{"compound": "rearranged hydroxyl-terminated (OH) hexagonal La2O3(0001) slab after HF adsorption at 5.0 molecules nm⁻²", "system": "A = 1.20 nm² per surface cell", "method": "rev-vdW-DF2//r2SCAN+rVV10", "remark": "a rebuilt layer, which a real surface needn't reach", "vacuum level offset between the modified and unmodified surfaces (modified minus unmodified), referenced to the bulk-like region of the slab [eV]": 0.83}
{"compound": "clean Ni(111) single-crystal surface", "system": "ordered monolayer of the carboxylic acid C12H24O2 (R-COOH → RCOO* + ½ H2, R = undecyl), Γ = 5.5 molecules nm⁻², 2/cell", "method": "BEEF-vdW on rev-vdW-DF2 geometries", "remark": "not checked against measurements", "reaction energy per molecule relative to the uncoated surface and gas-phase molecules (negative = favorable) [eV]": -1.12, "bare-substrate work function [eV]": 5.28}